{"compound": "Al2GeSe", "space_group": "I-42d", "system": "(110) surface, 8.1 Å film", "method": "r2SCAN", "electron affinity (EA) [eV]": 4.13}